Computed values

When amorphous Ti89Si11 oxide is calculated with r²SCAN+rVV10 (remark: a learned potential made the glass; this method failed its lab check; its conductivities tend to be low), the Allen-Feldman thermal conductivity at 600 K is 1.32 W/m-K. When glassy Hf0.77La0.18Si0.05Ox is calculated with r²SCAN+rVV10 (remark: a learned potential made the glass; this method failed its lab check; its conductivities tend to be low), the Allen-Feldman thermal conductivity at 600 K is 0.936 W/m-K. When glassy SiH (atomic ratio Si:H = 54:46, mass density 1.951 g cm⁻³) is calculated with r²SCAN+rVV10 (remark: a learned potential made the glass; this method failed its lab check; its conductivities tend to be low), the Allen-Feldman thermal conductivity at 100 K is 0.317 W/m-K, the Allen-Feldman thermal conductivity at 150 K is 0.397 W/m-K, the Allen-Feldman thermal conductivity at 200 K is 0.450 W/m-K, the Allen-Feldman thermal conductivity at 250 K is 0.488 W/m-K, the Allen-Feldman thermal conductivity at 400 K is 0.547 W/m-K and the Allen-Feldman thermal conductivity at 500 K is 0.566 W/m-K. We ran r²SCAN+rVV10 on glassy Sn0.47Zn0.39In0.08Ge0.06O1.57 (remark: a learned potential made the glass; this method failed its lab check; its conductivities tend to be low) and found that its Allen-Feldman thermal conductivity at 100 K is 0.454 W/m-K, its Allen-Feldman thermal conductivity at 150 K is 0.596 W/m-K, its Allen-Feldman thermal conductivity at 200 K is 0.692 W/m-K, its Allen-Feldman thermal conductivity at 250 K is 0.758 W/m-K, its Allen-Feldman thermal conductivity at 400 K is 0.861 W/m-K and its Allen-Feldman thermal conductivity at 500 K is 0.892 W/m-K.